First-principles data

formula & space group & case & functional & remark & ionization energy [eV] & observed \\
\hline
ZrTiO$_4$(010) & P2$_1$/m, #11 & slab thickness = 7.7 Å & DFT (PBEsol) & - & 7.4 & - \\
CdO & - & atomically thin sheet & hybrid DFT (HSE06) & - & 4.9 & - \\
Si$_3$N$_4$ & - & thin film exposing the (0001) face, approx. thickness 7 Å, As instead of the outermost N & DFT (PBEsol) & - & 5.4 & - \\
In$_2$Ga$_2$P$_3$As(11$\bar{2}$0) & R3m, #160 & slab thickness = 10.2 Å & DFT (PBE) & - & 5.1 & - \\
AlN(110) & F$\bar{4}$3m, #216 & slab thickness = 7.8 Å & DFT (PBE) & - & 5.5 & AlN (P63mc): ionisation energy 9.5 eV (air-exposed epitaxial film, unchanged after sputter and anneal, synchrotron ARUPS) \\
WMoS$_4$ & Pm, #6 & atomically thin sheet, 1-layer slab & DFT (LDA) & - & 6.0 & - \\
cubic CdS(110) & F$\bar{4}$3m, #216 & slab thickness = 6.3 Å & DFT (PBE) & - & 5.9 & CdS (phase not stated): ionisation energy 6.7 eV (single crystal, (110) face, 1x1 surface) \\
TiGeO$_4$(010) & Cmmm, #65 & slab thickness = 9.6 Å & DFT (PBEsol) & - & 7.5 & - \\
HfSnSe$_4$ & C2/m, #12 & atomically thin sheet, 1-layer slab & HSE06@PBE & - & 6.2 & - \\
ZnSiN$_2$(11$\bar{2}$0) & R3m, #160 & slab thickness = 7.7 Å & HSE06@PBE & - & 6.5 & - \\
Sb$_2$SeTe$_2$ & R3m, #160 & atomically thin sheet, 3L & hybrid DFT (HSE06) & doubtful & 4.3 & - \\
Ge$_2$N$_2$O & - & thin film exposing the (110) face, ~9 Å thick & DFT (PBE) & - & 6.8 & - \\
BiSbSe$_2$Te & R3m, #160 & atomically thin sheet, 2L & rVV10 & - & 5.6 & - \\
Al$_2$Se$_3$(010) & Cc, #9 & slab thickness = 13.4 Å & DFT (r2SCAN) & - & 6.3 & - \\
InAlO$_3$(001) & C2/m, #12 & slab thickness = 11.7 Å & PBEsol+D3(BJ) & - & 6.4 & - \\
WMoSe$_4$ & C2/m, #12 & atomically thin sheet, 1-layer slab & r2SCAN+D3(BJ) & - & 5.4 & - \\
SnGeO$_4$(010) & Cmmm, #65 & slab thickness = 13.3 Å & PW91 & - & 7.4 & - \\
InAl$_2$N$_2$As(11$\bar{2}$0) & P3m1, #156 & slab thickness = 3.5 Å & DFT (LDA) & - & 5.7 & - \\
AlP & - & sheet & hybrid DFT (HSE06) & - & 5.8 & - \\
HfSnO$_4$(010) & P2$_1$/c, #14 & slab thickness = 7.2 Å & DFT (PBE) & - & 7.7 & - \\
Sn3SSeTe(11-20) surface & P3m1 & 8.5 Å film & DFT (r2SCAN) & - & 4.7 & - \\
BAs & - & atomically thin sheet & HSEsol & doubtful: differences from other cells or methods may come from unequal k-meshes, smearings or other settings & 5.3 & - \\
In$_4$P$_3$As(010) & Cm, #8 & slab thickness = 6.3 Å & DFT (r2SCAN) & - & 5.6 & - \\
Ga4PAs2Sb & Cm & (010) surface, 10.3 Å film & DFT (PBE) & - & 4.9 & - \\